First-principles data

Calculations on the etch step SOCl2(g) → Cl (on 1 Si) + SOCl (on 1 Si) (SOCl2 breaking its S-Cl bond) on clean Si(100)-p(2×2) with asymmetric dimers (cell area 1.18 nm²) with r2SCAN+rVV10 yield a ZPE correction to E_ads (before reaction) of 0.02 eV and a ΔE_ZPE for forming the product from the separated reactants of 0.03 eV. Calculations on the etch step (*O)SiF3 + MeOH(g) → *OH + SiF3(OCH3)(g) (MeOH breaking the last Si-O back bond; once the site has reacted with 2 HF) on hydroxylated (101) face of α-cristobalite (SiO₂) bearing 4.9 Q³ silanols per nm² (cell area 1.63 nm²) with r2SCAN+rVV10 yield a ZPE correction to E_ads (before reaction) of 0.05 eV and a ZPE contribution to the overall reaction energy (reactants and products both separated) of 0.02 eV. With r2SCAN+rVV10, we obtain for the reaction S-H* + HfCl4 → S-HfCl3* + HCl (first ligand exchange) on Ge(100)-(2×1):SH,H with one SH and one H per dimer and the SH groups aligned along one side of the row (1.28 nm² supercell) a ΔZPE_ads before reaction of 0.04 eV and a ΔE_ZPE of the overall reaction, from separated reactants to separated products of -0.04 eV. Calculations on the reaction O-MoF5* + H2O → O-MoF4(OH)* + HF (co-reactant's ligand exchange; following O-H* + MoF6 → O-MoF5* + HF; the grafted Mo is bonded to one O of the surface) on hydroxyl-terminated α-Al₂O₃(0001), 15.3 bridging OH per nm² (1.37 nm² supercell) with r2SCAN+rVV10 yield a ΔZPE_ads before reaction of 0.09 eV.